| Compound | Space group | Functional | Result |
|---|---|---|---|
| Cu3SrLi4F12 | Im-3 | r²SCAN shifted to the HSE06 gap | direct absorption onset at α = 10 μm⁻¹ 7.81 eV; 589 nm absorption coefficient due to k-conserving transitions 0.00 per μm; ideal PCE at 0.5 μm absorber thickness (direct transitions only) 0.0 % |
| SnHfNi2 | P63/mmc | r²SCAN | mean atoms-in-molecules (AIM) charge on Ni -0.82 e; mean atoms-in-molecules (AIM) charge on Hf 1.66 e; mean atoms-in-molecules (AIM) charge on Sn -0.03 e |
| WAg2O2F4 | Pbcn | r²SCAN | number of 4d electrons per silver atom in filled states 9.9; occupied Ag 4d band center relative to the valence band maximum -0.95 eV; number of 5d electrons per tungsten atom in filled states 3.0; occupied W 5d band center relative to the valence band maximum -5.37 eV; number of 2p electrons per oxygen atom in filled states 4.7; occupied O 2p band center relative to the valence band maximum -3.38 eV |
| Zn2InGa | Cmcm | r²SCAN | mean atoms-in-molecules (AIM) charge on Zn -0.03 e; mean atoms-in-molecules (AIM) charge on In 0.28 e; mean atoms-in-molecules (AIM) charge on Ga -0.21 e |
| ULi5Se5 | C2/m | HSE | calculated minimum direct band gap 1.98 eV |
| AlFeZnO4 | Imma | r²SCAN+U | elastic stiffness C44 123 GPa; elastic stiffness C55 119 GPa; elastic stiffness C66 59.8 GPa |
| Al4PtLaGe2 | R-3m | r²SCAN | density of states at the Fermi level 0.18 per eV per atom |
| ScMo2Mn9 | C2 | r²SCAN | unscreened plasma frequency 1.47 eV; Fermi velocity vF (rms) 1.36 ×10⁵ m/s; ρ·λ 33.8 ×10⁻¹⁶ Ω m²; lowest free-carrier plasma energy 0.89 eV; max. plasma freq. 2.06 eV; ρ × λ (best axis) 18.1 ×10⁻¹⁶ Ω m² |